Calculated properties

When a sheet of BiSc3SeTe5 (Cm) (1 layer) is calculated with PBE+D3(BJ), the enthalpy of formation is -0.81 eV/atom.

When a (010) slab of monoclinic ordered Sb2Se0.5Te2.5 (Cm) (6.3 Å film) is calculated with GGA-PBE, the ⟨d_NN⟩ is 2.792 Å, the film thickness measured between the outermost atomic centers is 6.270 Å and the shortest interatomic contact is 2.527 Å.

When the (11-20) surface of Zn2STe (R3m) (4.0 Å film) is calculated with HSE06@PBE, the ionisation energy is 6.36 eV.

We ran GGA-PBEsol on the V_F^{0} defect in perovskite potassium trifluoromagnesate (40-atom cell) and found that its total spin magnetic moment of the cell is 1 Bohr magnetons and its maximum atom-resolved spin moment is 0.039 Bohr magnetons.

When a two-dimensional crystal of ordered PdPtTe1.5Se0.5S2 is calculated with HSE06@PBE (remark: doubtful), the EA is 3.73 eV.

We ran PET-MAD-S 1.6 (machine-learned potential) on monoclinic YSc2InN4 (P2/m) and found that its V/N is 12.5 A^3/atom.

When the V_Se^{0} defect (site 3 of 3) in a sheet of WSSe (27-atom cell) is calculated with GGA-PBE, the distance between the outermost atomic planes is 3.423 Å, the average outward displacement of the defect's nearest neighbors is -0.042 Å and the maximum atomic displacement in the host lattice is 0.113 Å.

We ran GGA-PBEsol on a (100)-oriented film of TiGeSb (about 7 Å thick, with Sn for the outermost Sb) and found that its D(E) averaged from about 0.2 eV below to about 0.2 eV above E_F is 0.890 states/eV per atom.

We ran GGA-PBEsol on a (001) slab of titanium(IV) oxide(B) (C2/m) (18.8 Å film) and found that its EA is 4.44 eV. Experiment gives TiO2 (phase not stated) an electron affinity of 3.9 eV.

When the (100) surface of Ga3As2Sb (C2) (12.4 Å film) is calculated with PW91 (remark: doubtful: it includes the strain energy of another functional's geometry), the E_surf is 0.50 J/m^2.

We ran GGA-PBEsol on Au substituting for Mn in Rb2MnF4 (Fmmm) (1 in 4) (remark: doubtful) and found that its calculated largest energy gap near the Fermi level is 1.100 eV.

We ran GGA-PBE on a (11-20) slab of trigonal Au2Ge2Te5 (P-3m1) (6.3 Å film) and found that its ⟨d_NN⟩ is 2.726 Å, its film thickness measured between the outermost atomic centers is 4.503 Å and its shortest interatomic contact is 2.654 Å.

We ran GGA-PBEsol on monoclinic HfSnO4 (P21/c) and found that its V/N is 12.4 A^3/atom.

We ran HSE06@PBE on a (11-20) slab of trigonal Zn3STe2 (P3m1) (6.2 Å film) and found that its calculated electronic band gap is 2.54 eV.

We ran LDA on the V_Si^{0} defect in C40 chromium disilicide (27-atom cell) (remark: doubtful) and found that its total spin magnetic moment of the cell is 1.925 Bohr magnetons.

When a neutral S-on-Te antisite (site 1 of 3) in a sheet of BiSb3S3Te3 (20-atom cell, from the pure elements) is calculated with SevenNet-0 (machine-learned potential), the formation enthalpy is -0.13 eV.